## Cl diffusion along the Σ3 (110) twist grain boundary in bcc Mo
PBEsol results
remark: the same calculation in r2SCAN missed its lab check
ΔE_seg (reference: most stable solute site in bulk Mo, negative = segregation favored): -0.50 eV